Calculated properties

Task: estimate the HSE06@PBE result for zinc blende ZnTe.
Answer: calculated band-gap energy 1.90 eV
Experiment gives it a band gap of 2.25 eV (zinc blende).

Q: What does r2SCAN+rVV10 give for Ca2ZrTiO6 (P4/mmm)?
A: The calculated band-gap energy is 1.99 eV.

Q: What does HSE06@PBE give for AlB2P3 (P3m1, trigonal) (uniaxially strained by +0.5% along [0001])?
A: The calculated band-gap energy is 0.89 eV.

Q: What does HSE06@PBE give for NaCsGeCl6 (F-43m) (+0.8% biaxial strain in the (110) plane)?
A: The calculated band-gap energy is 2.79 eV.

Task: estimate the BLYP result for Mg5CdO6 (Cmmm, orthorhombic) (at the lattice parameters of Mg5ZnO6).
Answer: calculated band-gap energy 2.07 eV

Task: estimate the HSE06@PBE result for InGaS2 (P-3m1, trigonal) (+1.5% (0001) biaxial strain, out-of-plane dimension fixed).
Answer: calculated band-gap energy 1.52 eV

Task: estimate the WC result for LaInNi2O6 (R3, rhombohedral).
Answer: calculated band-gap energy 0.00 eV

Q: What does hybrid DFT (HSE06) give for Sc4Al3N7 (R-3m)?
A: The calculated band-gap energy is 1.58 eV.